crystal & system & theory & remark & result \\
\hline
Al,Nb-codoped polar orthorhombic Hf₀.₅Zr₀.₅O₂ (Pca2₁) with 12.5% Al and 12.5% Nb on the cation sites & mechanically free, single Hf₁₂Zr₁₂Al₄Nb₄O₆₄ SQS, monodomain, long axis as 1, polarization as 3, sign of P taken from the fluorite reference & r²SCAN & not checked against measurements; functionals disagree widely & piezoelectric constant e33 -4.41 C/m² \\
copper (111) surface with a quarter of its top-layer atoms replaced by aluminum & - & RPBE & the added element's arrangement is assumed & work function 4.56 eV \\
gaseous GeH(py) & name: hydrido(pyridine)germanium & ωB97M-V//ωB97X-D3(BJ) & not checked against measurements & adiabatic ionization energy 5.74 eV \\
Mo(110), with half a layer of O in threefold hollows (2×1) & C atom (bonded to 3 H and Hf, and to 2 Mo of the surface) of intact adsorbed HfCp2Me2, coverage 0.89 per nm² & RPBE ΔSCF on r2SCAN+rVV10 geometries & not checked against measurements; at best metastable, as a reacted form is lower & core-level C 1s binding-energy shift (relative to C bonded to 3 H and Hf in gaseous HfCp2Me2, after adding the adsorbate-free surface's work function) 1.07 eV \\